Calculated properties

Calculations on Ba2In2Bi3 (space group C2/m) with r2SCAN+rVV10 yield a calculated bandgap of 0.00 eV. With DFT (r2SCAN), we obtain for orthorhombic nickel bismuth telluride (Ni2BiTe) (space group Pbcm) a DOS at E_F with SOC of 0.55 per eV per atom. Calculations on cubic Mg-Rh-Al compound MgRh2Al (space group Fm-3m) with DFT (r2SCAN) yield an unscreened intraband plasma energy of 6.28 eV, a lowest bulk plasmon energy of 18.51 eV, a LSPR quality factor −ε′/ε″ (λ = 633 nm) of 0.23, a fraction of incident sunlight absorbed by an opaque specimen of 39 %, a visible light transmittance of a 10 nm film of 31 % and an average imaginary part of the interband relative permittivity (800–2500 nm) of 16. With r2SCAN+rVV10 shifted to the HSE06 gap, we obtain for orthorhombic cesium protactinium sulfide (Cs2Pa2S5) (space group Cmce) a refractive index along the a axis at 589 nm of 2.43, a refractive index at 589 nm for light polarized along b of 2.25 and a refractive index n in the crystallographic c direction at λ = 589 nm of 2.25. With DFT (r2SCAN), we obtain for orthorhombic Y-Pd-Ga compound Y2Pd5Ga4 (space group Fmmm) a DOS(E_F) of 0.54 per eV per atom. With DFT (r2SCAN), we obtain for Mn(BH4)2 (space group P-4n2) a Néel point of 102 K, a magnetic ordering temperature in the mean-field approximation of 153 K, a Curie–Weiss θ of -159 K, a magnon bandwidth of 16 meV and a largest spin-wave velocity of 7.2 km/s. With DFT (r2SCAN), we obtain for orthorhombic Sr-Mg-Cu compound SrMg2Cu (space group Cmcm) an Im ε_inter at ħω = 3 eV of 5.0 and an Im ε_inter at ħω = 5 eV of 2.4. Calculations on tetragonal thallium palladium iodide (Tl2PdI4) (space group P4/mmm) with r2SCAN+rVV10 yield an effective mass of holes in the a–b plane of 0.75 m_e and a c-axis hole effective mass of 0.35 m_e. Calculations on monoclinic cerium iron fluoride (CeFe2F8) (space group Cm) with r2SCAN+U shifted to the HSE06 gap yield a refractive index at 589 nm for light polarized along b of 1.12, a refractive index n for 589 nm light polarised normal to (001) of 1.29 and a refractive index along the a axis at 589 nm of 1.53. Calculations on monoclinic CCuNa2O7S (space group P21/m) with r2SCAN+U yield a first-neighbor distance r(C–O) of 1.24 Å, a first-neighbor distance r(S–O) of 1.46 Å, a first-neighbor distance r(Cu–O) of 1.98 Å and a first-neighbor distance r(Na–O) of 2.29 Å. Calculations on monoclinic rubidium praseodymium uranium sulfide (Rb2PrUS4) (space group P2/m) with r2SCAN+rVV10 yield a magnetic moment at the praseodymium sites with 4f moments omitted of 0.03 μB and a magnetic moment at the uranium sites with 4f moments omitted of 2.57 μB. Calculations on Nb2Ru3Zn2 (space group C2/m) with DFT (r2SCAN) yield a small-sphere absorption in water over the 400–700 nm range of 7.3 μm²/μm³ and a small-sphere absorption in water over the 700–1350 nm range of 3.2 μm²/μm³.